DFT (LDA) gives a bilayer of BiTeCl (Te-Bi-Cl from the bottom) in AbC AbC stacking (registry given bottom first, anions in caps) (remark: not checked against measurements) an interlayer distance between facing atomic planes of 2.789 Å, an electrostatic potential difference (vacuum above minus vacuum below) of -1717.1 mV, an interlayer shear phonon frequency with the layers treated as rigid of 15.6 cm⁻¹ and a layer-breathing mode (LBM) frequency for rigid layers of 24.5 cm⁻¹.